Simulation summary

La3CuSe6 in P21/m, #11; r2SCAN+rVV10; b-axis hole mass m_h,b: 0.41 mₑ; hole eff. mass (4° from ab-plane normal): 2.1 mₑ; m_h* (4° from a): 12 mₑ
K3NaCu2P2 in Pm, #6; r2SCAN; hole eff. mass (7° from ab-plane normal): 1.5 mₑ; b-axis hole mass m_h,b: 1.9 mₑ; m_h* (7° from a): 5.3 mₑ
HfZrPt2Sn2 in Pm, #6; r2SCAN; b-axis hole mass m_h,b: 0.69 mₑ; hole effective mass at 20 degrees from the crystallographic c direction: 0.73 mₑ; m_h* (20° from a*): 0.75 mₑ
delta-manganese orthogermanate; r2SCAN+U; hole effective mass along the c axis: 1.4 mₑ; hole mass along the a-axis: 1.7 mₑ
C9H12N4O4S in P-1; r2SCAN+rVV10; hole effective mass along a direction 5° from [110]: 4.9 mₑ; hole effective mass along a direction 12° from [1−10]: 14 mₑ
Sm3ReO7 in Amm2, #38; r2SCAN; hole mass along the a-axis: 1.8 mₑ; b-axis hole mass m_h,b: 3.4 mₑ; hole effective mass along the c axis: 8.8 mₑ
C6H10Cl2N2 in P-1; r2SCAN+rVV10; hole effective mass along a direction 11° from [111]: 9.2 mₑ; hole eff. mass (19° from ab-plane normal): 19 mₑ; hole effective mass along a direction 7° from [1−10]: 29 mₑ
K3Bi5Cu2S10 in Pnnm, #58; r2SCAN+rVV10; hole effective mass along the c axis: 0.44 mₑ